Relaxed structures from a DFT study of these cases:
- tetrakis(dimethylamido)zirconium adsorbed on a full inhibitor layer of acetylacetone (enol) (bound by Hacac + OH* → C5H7O2* + H2O; 3.0 per nm²) on hydroxylated monoclinic ZrO2(-111), with 4.5 bridging OH per nm²
- the reaction [C5H7O2]* + Zr(NMe2)4 → NMe2* + [C5H7O2]Zr(NMe2)3* (Zr(NMe2)4 = tetrakis(dimethylamido)zirconium) at a full inhibitor layer of acetylacetone (enol) (bound by Hacac + OH* → C5H7O2* + H2O; 3.0 per nm²) on hydroxylated monoclinic ZrO2(-111), with 4.5 bridging OH per nm²
- the reaction O-H* + Zr(NMe2)4 → O-Zr(NMe2)3* + HNMe2 (Zr(NMe2)4 = tetrakis(dimethylamido)zirconium) at a full inhibitor layer of acetylacetone (enol) (bound by Hacac + OH* → C5H7O2* + H2O; 3.0 per nm²) on hydroxylated monoclinic ZrO2(-111), with 4.5 bridging OH per nm²
- the reaction Zr(NMe2)4 → Zr(NMe2)3* + NMe2* (Zr(NMe2)4 = tetrakis(dimethylamido)zirconium) at a full inhibitor layer of acetylacetone (enol) (bound by Hacac + OH* → C5H7O2* + H2O; 3.0 per nm²) on hydroxylated monoclinic ZrO2(-111), with 4.5 bridging OH per nm²
- tetrakis(dimethylamido)zirconium adsorbed on a full inhibitor layer of acetylacetone (enol) (bound by Hacac + OH* → C5H7O2* + H2O; 3.0 per nm²), less one molecule per cell, on hydroxylated monoclinic ZrO2(-111), with 4.5 bridging OH per nm²
- the reaction O-H* + Zr(NMe2)4 → O-Zr(NMe2)3* + HNMe2 (Zr(NMe2)4 = tetrakis(dimethylamido)zirconium) at a full inhibitor layer of acetylacetone (enol) (bound by Hacac + OH* → C5H7O2* + H2O; 3.0 per nm²), less one molecule per cell, on hydroxylated monoclinic ZrO2(-111), with 4.5 bridging OH per nm²
- the reaction Zr(NMe2)4 → Zr(NMe2)3* + NMe2* (Zr(NMe2)4 = tetrakis(dimethylamido)zirconium) at a full inhibitor layer of acetylacetone (enol) (bound by Hacac + OH* → C5H7O2* + H2O; 3.0 per nm²), less one molecule per cell, on hydroxylated monoclinic ZrO2(-111), with 4.5 bridging OH per nm²
- the reaction [C5H7O2]* + Zr(NMe2)4 → NMe2* + [C5H7O2]Zr(NMe2)3* (Zr(NMe2)4 = tetrakis(dimethylamido)zirconium) at a full inhibitor layer of acetylacetone (enol) (bound by Hacac + OH* → C5H7O2* + H2O; 3.0 per nm²), less one molecule per cell, on hydroxylated monoclinic ZrO2(-111), with 4.5 bridging OH per nm²

They can include metastable forms and reference structures, such as a clean host or a free molecule. Learned potentials proposed many of the starting structures, and made any amorphous part.

A slab (C20H36O82Zr36), relaxed in r2SCAN+rVV10 with the first 45 atoms held:
174
Lattice="11.9703 0 0 -4.9808 11.1149 0 0 0 27.5" pbc="T T F"
H 0.136 2.003 6.001
H 6.455 5.707 6.001
H 0.808 9.414 6
H 7.439 2.711 6.131
H 1.79 6.416 6.131
H -3.862 10.115 6.135
O -0.314 2.757 6.399
O 6.005 6.461 6.4
O 0.357 10.167 6.4
O 7.946 3.331 6.665
O 2.297 7.037 6.664
O -3.355 10.739 6.665
O 10.665 0.424 7.316
O 5.014 4.129 7.315
O -0.636 7.834 7.316
O 4.149 0.677 7.63
O 8.146 0.699 7.563
Zr 9.684 2.355 7.648
O -1.501 4.382 7.631
O 2.496 4.404 7.561
Zr 4.033 6.059 7.648
O -3.155 8.109 7.562
O 4.819 8.087 7.63
Zr -1.617 9.764 7.647
Zr 3.741 2.632 8.046
Zr -1.91 6.337 8.046
Zr 4.411 10.042 8.046
Zr 6.226 0.108 8.101
Zr 0.575 3.813 8.1
Zr 6.894 7.518 8.101
O 1.751 2.014 8.175
O 8.07 5.719 8.178
O 2.42 9.424 8.178
Zr 0.501 0.4 8.405
Zr 6.821 4.106 8.405
Zr 1.17 7.811 8.405
O 5.89 2.14 8.743
O 0.24 5.845 8.743
O 6.559 9.55 8.743
O -0.659 2.231 9.026
O 5.661 5.936 9.027
O 0.01 9.641 9.027
O 8.57 3.07 9.241
O 2.919 6.775 9.241
O -2.731 10.48 9.241
O 3.802 3.022 9.991
O -1.847 6.723 9.976
O 4.471 10.436 9.978
O 6.673 0.2 10.316
O 1.041 3.892 10.31
O 7.345 7.597 10.316
O 0.249 0.319 10.539
O 6.561 4.026 10.547
O 0.911 7.721 10.547
Zr -0.092 5.727 10.835
Zr 6.219 9.45 10.841
Zr 5.554 2.049 10.884
O 4.24 0.471 11.026
O -1.409 4.165 11.003
O 4.921 7.872 11.035
Zr -0.266 2.336 11.138
Zr 6.04 6.042 11.19
Zr 0.396 9.753 11.174
Zr 8.616 3.536 11.263
Zr 2.972 7.27 11.254
Zr -2.669 10.965 11.264
O 9.762 1.73 11.423
O 4.096 5.45 11.437
O -1.562 9.136 11.433
Zr 8.416 0.178 11.569
Zr 2.807 3.849 11.594
Zr -2.877 7.566 11.551
O 2.469 9.294 11.846
O 1.802 1.864 11.884
O 8.111 5.563 11.877
O 7.311 1.995 12.1
O 1.661 5.69 12.087
O -4.006 9.407 12.085
O -1.138 6.571 12.414
O 5.188 10.298 12.421
O 4.546 2.933 12.477
O -0.17 2.911 13.142
O 6.132 6.514 13.249
O 0.442 10.24 13.174
O 8.987 3.632 13.442
O 3.341 7.386 13.448
O -2.313 11.051 13.468
O -3.199 7.48 13.648
O 8.112 0.079 13.669
O 2.447 3.764 13.706
Zr 1.547 1.763 14.016
Zr 7.876 5.441 13.996
Zr 2.186 9.2 13.989
O 0.223 0.205 14.114
O 0.886 7.606 14.061
O 6.614 3.842 14.237
Zr 2.067 5.788 14.228
Zr -1.075 7.055 14.338
Zr -3.589 9.477 14.253
Zr 7.734 2.036 14.435
Zr 5.237 10.718 14.356
Zr 4.582 3.323 14.501
O 5.75 1.476 14.667
Zr -1.26 3.609 14.663
O 9.875 1.576 14.837
O 0.176 5.225 14.827
O 4.088 5.351 14.844
Zr 4.986 7.315 14.815
O 6.478 8.907 14.777
Zr -0.615 11.005 14.835
O -1.551 8.972 14.93
O 3.277 1.77 15.128
O -2.29 5.515 15.052
O 3.978 9.197 15.089
O 0.39 2.596 15.742
O 1.132 9.928 15.662
O 6.815 6.149 15.783
O 8.698 3.342 16.147
O 2.38 6.781 16.143
H 1.671 10.615 16.108
H 0.973 3.183 16.236
O -3.257 10.461 16.163
O 7.614 0.891 16.402
O 5.189 3.694 16.67
H 11.378 0.721 16.811
H -3.013 7.15 16.901
O 4.872 7.5 17.032
H 0.093 8.099 16.956
O 4.243 0.022 17.077
C 7.124 6.074 17.052
H 0.016 6.318 17.069
H 6.348 10.08 17.124
C -3.691 10.992 17.232
C 1.954 7.178 17.268
C 8.95 3.22 17.392
H 7.568 8.105 17.38
C 6.793 11.028 17.442
H -2.137 5.167 17.484
C 8.061 7.14 17.527
C 0.473 7.216 17.492
C 7.904 1.025 17.627
C 5.481 4.27 17.727
H -1.045 3.828 17.861
C 6.569 5.186 17.938
C 9.905 4.211 17.995
C 3.569 0.358 18.086
C 4.226 7.712 18.096
C 2.163 0.397 18.187
C 8.487 2.17 18.178
H 3.446 10.191 18.218
C 2.838 7.589 18.267
H 1.726 10.493 18.265
H 11.499 0.132 18.474
H 0.208 7.314 18.545
C 2.697 10.938 18.49
H 8.343 7.029 18.573
H 3.848 3.284 18.7
C 4.592 4.045 18.926
H 6.835 5.339 18.978
H 5.715 8.942 19.025
H 1.737 0.769 19.11
H 5.241 1.271 19.063
H 9.742 4.328 19.066
H 8.729 2.169 19.232
H 4.084 4.985 19.162
H 2.425 7.872 19.225
C 4.367 0.677 19.328
C 5.046 8.124 19.293
H 7.76 0.047 19.553
H 5.679 7.281 19.584
H -0.253 10.848 19.749
H 5.174 3.757 19.804
H 3.779 1.189 20.088
H 4.43 8.416 20.142

A slab (C28H60N4O82Zr37), relaxed in r2SCAN+rVV10 with the first 45 atoms held:
211
Lattice="11.9703 0 0 -4.9808 11.1149 0 0 0 32.5" pbc="T T F"
H 0.136 2.003 6.001
H 6.455 5.707 6.001
H 0.808 9.414 6
H 7.439 2.711 6.131
H 1.79 6.416 6.131
H -3.862 10.115 6.135
O -0.314 2.757 6.399
O 6.005 6.461 6.4
O 0.357 10.167 6.4
O 7.946 3.331 6.665
O 2.297 7.037 6.664
O -3.355 10.739 6.665
O 10.665 0.424 7.316
O 5.014 4.129 7.315
O -0.636 7.834 7.316
O 4.149 0.677 7.63
O 8.146 0.699 7.563
Zr 9.684 2.355 7.648
O -1.501 4.382 7.631
O 2.496 4.404 7.561
Zr 4.033 6.059 7.648
O -3.155 8.109 7.562
O 4.819 8.087 7.63
Zr -1.617 9.764 7.648
Zr 3.741 2.632 8.046
Zr -1.91 6.337 8.046
Zr 4.411 10.042 8.046
Zr 6.226 0.108 8.101
Zr 0.575 3.813 8.1
Zr 6.894 7.518 8.101
O 1.751 2.014 8.175
O 8.07 5.719 8.178
O 2.42 9.424 8.178
Zr 0.501 0.4 8.405
Zr 6.821 4.106 8.405
Zr 1.17 7.811 8.405
O 5.89 2.14 8.743
O 0.24 5.845 8.743
O 6.559 9.55 8.743
O -0.659 2.231 9.026
O 5.661 5.936 9.027
O 0.01 9.641 9.027
O 8.57 3.07 9.241
O 2.919 6.775 9.241
O -2.731 10.48 9.241
O 3.808 3.04 9.975
O -1.857 6.691 9.98
O 4.476 10.448 9.972
O 6.67 0.202 10.308
O 1.026 3.891 10.324
O 7.349 7.59 10.315
O 0.248 0.328 10.548
O 6.564 4.034 10.55
O 0.907 7.723 10.541
Zr -0.09 5.734 10.837
Zr 6.217 9.457 10.839
Zr 5.554 2.051 10.871
O 4.234 0.471 10.992
O 4.925 7.879 11.02
O -1.39 4.151 11.072
Zr -0.288 2.358 11.216
Zr 6.049 6.046 11.202
Zr 2.977 7.288 11.242
Zr 0.389 9.754 11.167
Zr -2.663 10.945 11.228
Zr 8.611 3.552 11.301
O 4.103 5.463 11.44
O -1.568 9.119 11.404
O 9.768 1.74 11.46
Zr 8.415 0.183 11.553
Zr 2.82 3.877 11.563
Zr -2.88 7.541 11.556
O 1.806 1.87 11.844
O 2.469 9.309 11.822
O 8.103 5.563 11.905
O 7.314 2.004 12.077
O 1.666 5.7 12.062
O -4.005 9.394 12.078
O 4.519 2.92 12.437
O -1.153 6.556 12.412
O 5.193 10.311 12.412
O 0.427 10.256 13.153
O 6.125 6.538 13.261
O -0.13 2.828 13.386
O 3.345 7.397 13.403
O -2.297 11.032 13.393
O 8.977 3.657 13.491
O 8.111 0.098 13.636
O 2.458 3.768 13.672
O -3.206 7.459 13.655
Zr 1.61 1.72 13.881
O 0.861 7.624 13.951
Zr 2.184 9.208 13.954
O 0.226 0.223 14.091
O 6.545 3.87 14.1
Zr 7.871 5.423 14.051
Zr 2.045 5.802 14.187
Zr -3.594 9.468 14.2
Zr -1.076 7.044 14.337
Zr 5.231 10.769 14.347
Zr 7.712 2.059 14.383
Zr 4.577 3.346 14.458
O 5.729 1.482 14.604
Zr 4.945 7.336 14.792
O 6.503 8.923 14.799
Zr -0.623 11.006 14.825
O 9.824 1.582 14.92
O 0.221 5.234 14.862
O 4.025 5.373 14.894
O -1.556 8.969 14.899
O 3.292 1.759 15.047
Zr -1.299 3.62 15.007
O 3.988 9.236 15.023
O -2.285 5.554 15.131
O 1.144 9.974 15.609
O 6.663 6.095 15.818
O 8.39 3.504 16.033
O 2.399 7.049 15.97
O -3.085 10.696 15.978
H 1.7 10.667 16.038
O 7.566 0.912 16.327
H -0.055 8.208 16.434
O 5.247 3.513 16.591
H 1.362 4.264 16.779
H 6.413 9.967 16.758
O -0.668 3.301 16.904
H 11.601 0.599 17.038
H 3.206 2.547 17.037
H 0.04 6.497 16.986
C 1.877 7.586 16.999
O 4.805 7.661 17.021
H 1.53 2.004 17.075
C 6.761 6.123 17.115
H 8.623 7.129 17.22
C 0.391 7.521 17.163
H 7.212 8.171 17.248
C -3.548 10.599 17.165
O -0.65 11.002 17.208
C 8.534 3.448 17.308
H -2.178 5.204 17.447
H 3.467 5.21 17.421
C 6.945 10.713 17.359
C 7.691 1.166 17.561
C 2.274 2.613 17.586
C 7.616 7.238 17.633
C 5.584 3.946 17.713
N 1.751 3.981 17.68
C 6.197 5.2 17.98
C 4.085 8.036 17.989
C 2.686 8.124 17.993
C 8.143 2.373 18.076
C 9.158 4.572 18.055
H 0.062 7.854 18.141
H 1.564 10.601 18.112
C 2.718 4.954 18.172
C -1.322 10.666 18.219
C -2.717 10.46 18.261
H 6.686 10.583 18.402
C 7.38 0.059 18.502
H 5.327 2.01 18.538
H 2.199 5.863 18.45
H 3.264 10.513 18.544
H 2.424 2.228 18.589
H 8.412 5.175 18.553
H 7.675 7.279 18.72
H 10.093 0.771 18.764
C 5.334 3.037 18.898
H 9.67 4.097 18.886
H 2.21 8.492 18.889
Zr -0.102 3.699 19.025
H 6.391 5.385 19.03
H 8.279 2.449 19.143
H 3.181 4.571 19.072
H 5.724 8.868 19.107
H -3.173 10.309 19.229
H 4.357 3.232 19.338
C 4.798 8.325 19.286
H 7.171 0.42 19.507
H 0.181 9.778 19.466
C -0.61 10.525 19.546
H 6.08 3.165 19.679
H 5.068 7.366 19.741
H 4.847 0.351 19.823
C 10.237 0.946 19.826
H 1.105 6.642 19.777
N -0.647 5.479 20.024
H 4.175 8.872 19.993
N 10.719 2.276 20.072
H -0.361 7.566 20.122
H 10.927 0.181 20.23
H 9.275 0.772 20.331
H 1.137 1.184 20.255
C 0.173 6.627 20.339
H -1.295 10.23 20.339
N 1.425 3.258 20.463
H -2.466 6.476 20.461
H 2.805 1.645 20.625
H 9.472 4.727 20.75
C 1.745 1.896 20.818
C -1.869 5.614 20.801
H 2.023 5.187 21.068
C 2.144 4.142 21.344
H 3.231 3.933 21.351
H 0.43 6.66 21.411
C 10.705 2.49 21.514
H -0.792 3.431 21.791
H 1.579 1.704 21.892
H 9.67 2.497 21.893
H -1.64 5.785 21.865
H -0.737 1.684 22.044
H 1.811 4.036 22.393

A slab (C26H53N3O82Zr37), relaxed in r2SCAN+rVV10 with the first 45 atoms held:
201
Lattice="11.9703 0 0 -4.9808 11.1149 0 0 0 32.5" pbc="T T F"
H 0.136 2.003 6.001
H 6.455 5.707 6.001
H 0.808 9.414 6
H 7.439 2.711 6.131
H 1.79 6.416 6.131
H -3.862 10.115 6.135
O -0.314 2.757 6.399
O 6.005 6.461 6.4
O 0.357 10.167 6.4
O 7.946 3.331 6.665
O 2.297 7.037 6.664
O -3.355 10.739 6.665
O 10.665 0.424 7.316
O 5.014 4.129 7.315
O -0.636 7.834 7.316
O 4.149 0.677 7.63
O 8.146 0.699 7.563
Zr 9.684 2.355 7.648
O -1.501 4.382 7.631
O 2.496 4.404 7.561
Zr 4.033 6.059 7.648
O -3.155 8.109 7.562
O 4.819 8.087 7.63
Zr -1.617 9.764 7.648
Zr 3.741 2.632 8.046
Zr -1.91 6.337 8.046
Zr 4.411 10.042 8.046
Zr 6.226 0.108 8.101
Zr 0.575 3.813 8.1
Zr 6.894 7.518 8.101
O 1.751 2.014 8.175
O 8.07 5.719 8.178
O 2.42 9.424 8.178
Zr 0.501 0.4 8.405
Zr 6.821 4.106 8.405
Zr 1.17 7.811 8.405
O 5.89 2.14 8.743
O 0.24 5.845 8.743
O 6.559 9.55 8.743
O -0.659 2.231 9.026
O 5.661 5.936 9.027
O 0.01 9.641 9.027
O 8.57 3.07 9.241
O 2.919 6.775 9.241
O -2.731 10.48 9.241
O 3.807 3.034 9.982
O -1.857 6.694 9.979
O 4.477 10.442 9.975
O 6.672 0.203 10.312
O 1.03 3.887 10.322
O 7.348 7.597 10.315
O 0.25 0.326 10.545
O 6.562 4.029 10.548
O 0.905 7.72 10.543
Zr -0.089 5.732 10.838
Zr 6.217 9.454 10.84
Zr 5.552 2.051 10.88
O 4.237 0.47 11.001
O 4.922 7.878 11.023
O -1.392 4.153 11.071
Zr -0.278 2.348 11.195
Zr 6.046 6.046 11.193
Zr 2.973 7.279 11.245
Zr 0.392 9.755 11.174
Zr -2.661 10.948 11.23
Zr 8.612 3.544 11.284
O 9.765 1.737 11.445
O 4.104 5.457 11.436
O -1.569 9.125 11.405
Zr 8.415 0.179 11.556
Zr 2.821 3.869 11.576
Zr -2.879 7.551 11.553
O 2.467 9.299 11.822
O 1.817 1.862 11.853
O 8.106 5.562 11.891
O 7.314 2.002 12.086
O 1.667 5.693 12.066
O -4.005 9.407 12.088
O -1.148 6.573 12.408
O 5.2 10.311 12.417
O 4.523 2.915 12.461
O 6.129 6.546 13.242
O 0.42 10.237 13.163
O -0.13 2.816 13.313
O 3.331 7.386 13.419
O -2.291 11.046 13.416
O 8.97 3.652 13.477
O 8.098 0.078 13.634
O -3.207 7.467 13.648
O 2.449 3.752 13.688
Zr 1.626 1.716 13.908
Zr 7.861 5.434 14.023
O 0.871 7.607 14.019
Zr 2.175 9.198 13.959
O 0.23 0.235 14.138
O 6.562 3.858 14.135
Zr 2.047 5.785 14.206
Zr -3.594 9.474 14.219
Zr -1.082 7.039 14.338
Zr 7.705 2.04 14.391
Zr 5.228 10.752 14.351
Zr 4.578 3.337 14.494
O 5.725 1.463 14.636
O 0.169 5.217 14.748
Zr -1.3 3.627 14.831
O 4.074 5.355 14.841
Zr 4.953 7.323 14.791
O 6.5 8.934 14.808
O 9.81 1.576 14.866
O -1.563 8.961 14.913
Zr -0.633 10.994 14.864
O 3.978 9.215 15.04
O 3.27 1.772 15.129
O -2.311 5.538 15.122
O 1.126 9.912 15.622
O 6.721 6.154 15.772
H 1.676 10.609 16.048
O -3.056 10.672 16.007
O 8.408 3.421 16.111
O 2.399 6.837 16.063
O 7.597 0.824 16.302
O 5.332 3.583 16.616
O -0.57 3.18 16.681
H 0.092 8.176 16.726
H 11.629 0.725 16.918
H -0.009 6.388 16.924
H 6.457 10.073 16.916
H 1.911 3.797 17.011
O 4.83 7.617 17.008
C 6.873 6.206 17.063
H 8.772 7.134 17.121
H 7.407 8.241 17.121
C 1.919 7.255 17.162
C -3.503 10.776 17.198
O -0.581 11.037 17.17
C 0.433 7.311 17.313
H 3.241 2.73 17.45
C 8.648 3.271 17.356
C 6.987 10.907 17.391
C 7.877 0.953 17.525
C 7.773 7.303 17.536
H -2.01 4.983 17.562
C 5.695 4.052 17.71
C 2.542 3.47 17.849
C 6.32 5.308 17.948
C 8.389 2.123 18.083
C 9.227 4.414 18.132
C 4.153 7.811 18.056
H 1.815 10.327 18.079
H 3.108 4.356 18.178
C 2.764 7.679 18.183
H 3.552 10.192 18.176
C -1.254 10.811 18.211
H 0.125 7.441 18.346
C -2.659 10.765 18.296
H 8.439 5.104 18.397
C 2.713 10.861 18.378
H 6.744 10.936 18.449
H 7.841 7.377 18.621
H 5.23 2.199 18.658
Zr -0.235 3.341 18.657
N 1.713 2.912 18.895
C 5.508 3.208 18.949
H 6.529 5.504 18.993
H 5.702 8.945 19.019
H 8.598 2.139 19.141
H 9.583 4.056 19.105
H 2.32 7.976 19.122
H 10.094 0.452 19.349
C 4.925 8.228 19.285
H -3.106 10.754 19.28
H 0.065 9.638 19.392
H 2.695 11.091 19.442
H 6.42 3.187 19.546
C -0.487 10.577 19.491
H 4.723 3.642 19.569
H -2.031 6.054 19.619
H 5.23 0.25 19.654
N -0.078 5.219 19.679
H 5.423 7.347 19.697
H 3.209 1.723 19.774
H 2.019 5.11 19.928
C 2.413 2.422 20.05
H 4.28 8.648 20.056
N 10.975 2.15 20.221
C -1.113 6.09 20.2
H -0.786 7.144 20.204
C 10.373 0.844 20.324
C 1.14 5.537 20.403
H -1.144 10.505 20.357
H 1.288 6.627 20.456
H 2.881 3.233 20.631
H 1.718 1.901 20.711
H 11.054 0.118 20.803
H 9.46 0.864 20.944
H -1.367 5.85 21.248
H 1.114 5.19 21.454
C -0.787 2.666 21.566
H -0.284 3.632 21.55
H 10.226 2.79 22.099
H -0.176 1.977 22.172

A slab (C28H60N4O82Zr37), relaxed in r2SCAN+rVV10 with the first 45 atoms held:
211
Lattice="11.9703 0 0 -4.9808 11.1149 0 0 0 32.5" pbc="T T F"
H 0.136 2.003 6.001
H 6.455 5.707 6.001
H 0.808 9.414 6
H 7.439 2.711 6.131
H 1.79 6.416 6.131
H -3.862 10.115 6.135
O -0.314 2.757 6.399
O 6.005 6.461 6.4
O 0.357 10.167 6.4
O 7.946 3.331 6.665
O 2.297 7.037 6.664
O -3.355 10.739 6.665
O 10.665 0.424 7.316
O 5.014 4.129 7.315
O -0.636 7.834 7.316
O 4.149 0.677 7.63
O 8.146 0.699 7.563
Zr 9.684 2.355 7.648
O -1.501 4.382 7.631
O 2.496 4.404 7.561
Zr 4.033 6.059 7.648
O -3.155 8.109 7.562
O 4.819 8.087 7.63
Zr -1.617 9.764 7.648
Zr 3.741 2.632 8.046
Zr -1.91 6.337 8.046
Zr 4.411 10.042 8.046
Zr 6.226 0.108 8.101
Zr 0.575 3.813 8.1
Zr 6.894 7.518 8.101
O 1.751 2.014 8.175
O 8.07 5.719 8.178
O 2.42 9.424 8.178
Zr 0.501 0.4 8.405
Zr 6.821 4.106 8.405
Zr 1.17 7.811 8.405
O 5.89 2.14 8.743
O 0.24 5.845 8.743
O 6.559 9.55 8.743
O -0.659 2.231 9.026
O 5.661 5.936 9.027
O 0.01 9.641 9.027
O 8.57 3.07 9.241
O 2.919 6.775 9.241
O -2.731 10.48 9.241
O 3.808 3.022 9.987
O -1.863 6.703 10
O 4.48 10.416 9.975
O 6.675 0.201 10.31
O 1.026 3.906 10.325
O 7.363 7.592 10.337
O 0.246 0.308 10.548
O 6.57 4.028 10.545
O 0.909 7.72 10.545
Zr 6.248 9.434 10.839
Zr 5.543 2.053 10.881
Zr -0.131 5.754 10.881
O 4.242 0.482 11.029
O -1.418 4.162 11.036
O 4.925 7.874 11.018
Zr -0.263 2.341 11.16
Zr 6.044 6.048 11.169
Zr 2.98 7.277 11.238
Zr 0.389 9.752 11.166
Zr 8.626 3.53 11.261
Zr -2.671 10.967 11.257
O 9.749 1.718 11.412
O 4.089 5.458 11.418
O -1.57 9.145 11.399
Zr 8.424 0.148 11.537
Zr 2.809 3.852 11.575
Zr -2.81 7.545 11.634
O 2.454 9.283 11.841
O 1.807 1.878 11.851
O 8.099 5.557 11.904
O 7.305 1.983 12.098
O 1.655 5.702 12.092
O -3.988 9.389 12.11
O 5.185 10.268 12.415
O 4.573 2.979 12.475
O -1.092 6.609 12.503
O -0.189 2.841 13.167
O 6.052 6.493 13.246
O 0.402 10.172 13.163
O 3.299 7.381 13.421
O -2.332 11.094 13.435
O 8.954 3.594 13.461
O 8.088 0.037 13.626
O 2.476 3.76 13.675
O -3.232 7.452 13.744
Zr 1.529 1.762 13.994
Zr 7.857 5.427 13.988
Zr 2.138 9.196 13.985
O 0.194 0.195 14.101
Zr 1.995 5.77 14.163
Zr -3.596 9.488 14.235
Zr 7.697 1.993 14.278
O 6.61 3.84 14.309
Zr 5.221 10.704 14.343
O 0.94 7.581 14.442
Zr 4.554 3.333 14.526
O 5.696 1.5 14.568
Zr -1.116 7.036 14.663
O 9.783 1.553 14.803
Zr -1.278 3.564 14.767
O 0.162 5.137 14.803
Zr 4.959 7.313 14.786
O 6.464 8.919 14.811
O -1.552 9.054 14.842
Zr -0.672 11.034 14.844
O 3.275 1.809 15.136
O -2.388 5.392 15.098
O 3.849 5.475 15.051
O 3.949 9.167 15.085
O 1.188 10.164 15.59
O 0.463 2.54 15.718
O 6.675 6.188 15.74
H 1.666 10.929 15.964
O -3.089 10.624 16.056
H 1.002 3.166 16.213
O 7.65 1.201 16.414
O 5.267 3.7 16.603
H 11.485 0.659 16.754
O 9.853 3.247 16.795
C 7.207 6.032 16.924
N -0.844 7.096 16.852
H -0.055 9.028 16.944
H -2.935 7.164 17.02
H 6.502 10.011 16.956
H 1.17 7.77 17.095
H 7.541 8.102 17.088
O 4.349 0.11 17.167
O 4.6 7.491 17.186
C -3.575 10.988 17.179
C 0.126 8.033 17.326
C 6.913 10.947 17.346
H -1.724 5.303 17.426
H 0.048 5.255 17.442
C 8.003 7.173 17.426
H 3.158 9.787 17.41
C 8.201 0.798 17.49
C 6.129 3.819 17.501
C -0.832 5.895 17.619
C 7.061 4.88 17.668
C 9.993 2.551 17.84
H 1.676 10.504 18.006
C 2.763 10.588 18.047
H 5.844 1.84 18.124
C 3.63 0.209 18.196
C 2.22 0.269 18.23
C 9.197 1.461 18.212
H 0.103 2.732 18.208
H 2.741 3.48 18.155
C 4.77 7.166 18.369
H 0.074 8.13 18.446
H 6.607 11.085 18.38
H 8.089 7.16 18.508
C 6.087 2.791 18.591
H 7.644 4.839 18.581
H -0.82 6.12 18.716
O 1.967 6.237 18.702
H 6.186 8.753 18.749
C -0.828 2.88 18.759
C 3 5.445 18.914
C 4.274 5.92 18.942
H -1.946 8.094 18.981
H 9.474 0.986 19.144
H -0.865 3.926 19.064
C 2.682 3.993 19.123
H 3.116 10.436 19.066
H 1.749 0.468 19.183
H 7.016 2.723 19.154
H 5.273 3.036 19.277
C 5.53 8.076 19.286
H 5.04 5.301 19.393
C 4.32 0.142 19.538
H 5.31 0.586 19.514
H 1.678 3.875 19.526
H -0.817 2.247 19.645
H 3.396 3.503 19.784
H 4.767 8.663 19.811
H -0.534 10.195 19.78
H 6.077 7.516 20.046
C -2.05 8.166 20.064
H 3.722 0.596 20.33
H -2.478 9.151 20.297
Zr 1.037 7.074 20.362
H -2.786 7.413 20.392
N -0.783 7.966 20.722
H 1.231 10.003 21.219
N 2.422 8.27 21.338
H -1.308 5.467 21.523
H 2.952 10.31 21.481
N 0.794 5.423 21.569
H 3.938 6.84 21.634
H -0.609 3.856 21.748
C 2.121 9.632 21.732
H 2.842 5.001 21.824
H 1.784 3.592 21.941
C -0.494 4.92 22.004
H 4.415 8.495 22.004
C 3.58 7.781 22.058
C -0.885 8.254 22.145
C 1.865 4.664 22.177
H -1.092 9.32 22.324
H -1.69 7.672 22.617
H 0.045 8.008 22.67
H 1.951 9.723 22.817
H -0.618 5.005 23.095
H 3.364 7.623 23.126
H 1.854 4.758 23.274
